Simulation summary

compound  symmetry  theory  total magnetic moment per atom [μ_B/atom]
Ti<sub>2</sub>HgC  P6<sub>3</sub>/mmc, #194  r2SCAN  0.0